amorphous Bi/Ti-doped ZrO2 (9 cation % Bi and 5 cation % Ti)
functional: r2SCAN+rVV10
remark: a learned potential made the glass
electronic dielectric constant: 4.83
static dielectric constant: 28.3

a-Bi-Pb-O (cation ratio Bi:Pb = 58:42)
functional: r2SCAN+rVV10
remark: a learned potential made the glass
electronic dielectric constant: 5.25
static dielectric constant: 25.6

amorphous Si59Al31Ca10 oxide
functional: r2SCAN+rVV10
remark: a learned potential made the glass
electronic dielectric constant: 2.33
static dielectric constant: 5.77

a-Zn-Ga-O (cation ratio Zn:Ga = 63:37)
functional: r2SCAN+rVV10
remark: a learned potential made the glass
electronic dielectric constant: 3.84
static dielectric constant: 11.6

a-Hf29Si5.7Zr3O36.1N26.2
functional: r2SCAN+rVV10
remark: a learned potential made the glass
electronic dielectric constant: 5.38
static dielectric constant: 23.0

a-(Sn0.76Si0.24)O2
functional: r2SCAN+rVV10
remark: a learned potential made the glass
electronic dielectric constant: 3.67
static dielectric constant: 11.8

amorphous B50N50 at 2.735 g/cm³
functional: r2SCAN+rVV10
remark: a learned potential made the glass
electronic dielectric constant: 4.59
static dielectric constant: 7.55

amorphous Hf49Zr29Al22 oxide
functional: r2SCAN+rVV10
remark: a learned potential made the glass
electronic dielectric constant: 4.18
static dielectric constant: 18.9

amorphous Hf82Al18 oxide
functional: r2SCAN+rVV10
remark: a learned potential made the glass
electronic dielectric constant: 4.18
static dielectric constant: 18.0

a-Al-Na-Si-Zr-O (cation ratio Al:Na:Si:Zr = 36:31:17:16)
functional: r2SCAN+rVV10
remark: a learned potential made the glass
electronic dielectric constant: 2.71
static dielectric constant: 9.17

a-Si-Zr-Ta-O (cation ratio Si:Zr:Ta = 39:31:30)
functional: r2SCAN+rVV10
remark: a learned potential made the glass
electronic dielectric constant: 3.45
static dielectric constant: 11.6

a-Nb-Si-O (cation ratio Nb:Si = 55:45)
functional: r2SCAN+rVV10
remark: a learned potential made the glass; the cells have voids
electronic dielectric constant: 3.27
static dielectric constant: 10.4

a-Si0.924C0.076:H (34 at.% H, density 2.059 g/cm³)
functional: r2SCAN+rVV10
remark: a learned potential made the glass; the alloy has partly unmixed
electronic dielectric constant: 12.4
static dielectric constant: 13.7

amorphous Si52La25Zr23 oxide
functional: r2SCAN+rVV10
remark: a learned potential made the glass
electronic dielectric constant: 3.23
static dielectric constant: 12.2

amorphous gallium-germanium-selenium (5 at.% Ga, 23 at.% Ge and 72 at.% Se)
functional: r2SCAN+rVV10
remark: a learned potential made the glass
electronic dielectric constant: 6.13
static dielectric constant: 8.71

a-ZTO (Zn:Sn = 52:48)
functional: r2SCAN+rVV10
remark: a learned potential made the glass
electronic dielectric constant: 4.28
static dielectric constant: 14.9

amorphous Al38Zr35Si27 oxide
functional: r2SCAN+rVV10
remark: a learned potential made the glass
electronic dielectric constant: 3.27
static dielectric constant: 11.3

a-Si21.5B12.4Al3.8O52.3N10
functional: r2SCAN+rVV10
remark: a learned potential made the glass; the cells have voids
electronic dielectric constant: 2.31
static dielectric constant: 4.13

a-IGO (In:Ga = 95:5)
functional: r2SCAN+rVV10
remark: a learned potential made the glass
electronic dielectric constant: 4.49
static dielectric constant: 16.7

a-(Al0.66Y0.34)2O3
functional: r2SCAN+rVV10
remark: a learned potential made the glass
electronic dielectric constant: 3.20
static dielectric constant: 13.4

a-Hf19.1Zr16.9O48N16
functional: r2SCAN+rVV10
remark: a learned potential made the glass
electronic dielectric constant: 5.42
static dielectric constant: 27.2

a-In-Sn-Al-O (cation ratio In:Sn:Al = 41:36:23)
functional: r2SCAN+rVV10
remark: a learned potential made the glass
electronic dielectric constant: 4.01
static dielectric constant: 14.3

a-Si0.6N0.4:H (50 at.% H, density 1.970 g/cm³)
functional: r2SCAN+rVV10
remark: a learned potential made the glass
electronic dielectric constant: 3.84
static dielectric constant: 5.90

a-Nb-Al-La-O (cation ratio Nb:Al:La = 37:35:28)
functional: r2SCAN+rVV10
remark: a learned potential made the glass
electronic dielectric constant: 3.93
static dielectric constant: 18.8

amorphous Si45Y35B20 oxide
functional: r2SCAN+rVV10
remark: a learned potential made the glass
electronic dielectric constant: 2.88
static dielectric constant: 9.23

a-B-Si-O (cation ratio B:Si = 60:40)
functional: r2SCAN+rVV10
remark: a learned potential made the glass
electronic dielectric constant: 2.13
static dielectric constant: 3.51

amorphous Zn78In22 oxide
functional: r2SCAN+rVV10
remark: a learned potential made the glass
electronic dielectric constant: 4.45
static dielectric constant: 12.8

amorphous Sb46Ge13Se41
functional: r2SCAN+rVV10
remark: a learned potential made the glass
electronic dielectric constant: 15.6
static dielectric constant: 35.1

a-Hf23.3Sc9.2Si5.6Al2O29.9N29.9
functional: r2SCAN+rVV10
remark: a learned potential made the glass
electronic dielectric constant: 5.51
static dielectric constant: 23.8

a-Si-Ca-O (cation ratio Si:Ca = 75:25)
functional: r2SCAN+rVV10
remark: a learned potential made the glass
electronic dielectric constant: 2.42
static dielectric constant: 6.03

amorphous Zr95Sr5 oxide
functional: r2SCAN+rVV10
remark: a learned potential made the glass
electronic dielectric constant: 4.76
static dielectric constant: 24.1

amorphous gallium-germanium-tellurium-selenium (18 at.% Ga, 35 at.% Ge, 26 at.% Te and 21 at.% Se)
functional: r2SCAN+rVV10
remark: a learned potential made the glass
electronic dielectric constant: 13.1
static dielectric constant: 21.4